{"formula": "In2O3 in the amorphous state", "case": "O atom (neighbours In at 2.06 Å (which has 5 O), In at 2.12 Å (6 O), In at 2.35 Å (6 O)), defect-free, quenched sample 5, 1 eV broadening, energy scale calibrated to ZnO's measured peak", "xc": "r2SCAN with a full core hole", "remark": "not checked against measurements; a learned potential made the glass", "O K-edge absorption intensity at the top of peak 1 of 3 (as a cross section) [Mb]": 0.81, "O K-edge XANES peak height (absolute cross section, 2nd of 3 peaks) [Mb]": 0.62, "peak absorption cross section σ_peak at the oxygen K edge (3rd peak out of 3) [Mb]": 0.78}
{"formula": "amorphous In-Ga-Zn oxide (In:Ga:Zn = 3:2:1)", "case": "O atom (neighbours Ga at 1.85 Å (which has 4 O), In at 2.16 Å (6 O), Ga at 2.19 Å (5 O), In at 2.42 Å (6 O)), defect-free, quenched sample 6, 1 eV broadening, energy scale calibrated to ZnO's measured peak", "xc": "r2SCAN with a full core hole", "remark": "not checked against measurements; a learned potential made the glass", "O K-edge absorption intensity at the top of peak 1 of 2 (as a cross section) [Mb]": 1.20, "O K-edge XANES peak height (absolute cross section, 2nd of 2 peaks) [Mb]": 0.74}
{"formula": "amorphous In-Ga-Zn-O (In:Ga:Zn = 3:1:1)", "case": "O atom (neighbours Ga at 1.87 Å (which has 4 O), In at 2.09 Å (5 O), In at 2.16 Å (5 O)), defect-free, quenched sample 6, 1 eV broadening, energy scale calibrated to ZnO's measured peak", "xc": "r2SCAN with half a core hole", "remark": "not checked against measurements; a learned potential made the glass", "O K-edge absorption intensity at the top of peak 1 of 4 (as a cross section) [Mb]": 0.93, "O K-edge XANES peak height (absolute cross section, 2nd of 4 peaks) [Mb]": 1.07, "peak absorption cross section σ_peak at the oxygen K edge (3rd peak out of 4) [Mb]": 0.59, "absolute height of the 4th of 4 oxygen K-edge XAS peaks [Mb]": 0.50}
{"formula": "amorphous In-Ga-Zn-O (In:Ga:Zn = 2:1:2)", "case": "O atom (neighbours Ga at 1.86 Å (which has 4 O), In at 2.09 Å (4 O), In at 2.10 Å (6 O)), defect-free, quenched sample 7, 1 eV broadening, energy scale calibrated to ZnO's measured peak", "xc": "LAK with a full core hole on r2SCAN geometries", "remark": "not checked against measurements; a learned potential made the glass", "O K-edge absorption intensity at the top of peak 1 of 3 (as a cross section) [Mb]": 1.07, "O K-edge XANES peak height (absolute cross section, 2nd of 3 peaks) [Mb]": 0.89, "peak absorption cross section σ_peak at the oxygen K edge (3rd peak out of 3) [Mb]": 0.54}